crystal, space group, case, functional, result
PbCu2O2 (lead copper oxide), C2/c, (11-2) face, DFT (r2SCAN), surface energy 0.48 J/m2
Pb2RhTaO6 (lead rhodium tantalum oxide), Fm-3m, -, DFT (r2SCAN), theoretical direct gap Eg^dir 1.71 eV
BiAuO2 (bismuth gold oxide), P2_1/m, "neutral Bi vacancy, Bi-rich conditions", DFT (r2SCAN), E_form 4.53 eV
C18 Ca3 F2, Cm, -, r²SCAN+rVV10, shear elastic modulus 86 GPa; Young modulus 215 GPa
Mg2Ti3Pd19Au4 intermetallic, C2/m, "(001) face, slab: large", RPBE, RPBE-calculated hydrogen adsorption energy ΔE_H* -0.19 eV; *OH adsorption energy ΔE from RPBE 1.18 eV; RPBE adsorption energy difference ΔE_H − ΔE_OH -1.36 eV
B1 F16 Mg6 Rb1, P2_1/m, -, DFT (r2SCAN), volume 12.6 Å³/atom
Li7O2F3, I4/mmm, -, r²SCAN+rVV10, D_calc 1.98 g/cc; energy above the convex hull of competing phases 211 meV/atom; atomisation energy per atom 4.03 eV per atom
La1 Mg1 N1 Te1, P4/nmm, -, r²SCAN+rVV10, theoretical electronic band gap 0.00 eV